{"compound": "TlSbTeO6", "space_group": "P312, No. 149", "method": "DFT-PBEsol", "remark": "without LO-TO splitting", "highest phonon wavenumber at q = 0 (without LO–TO splitting) [cm⁻¹]": 645}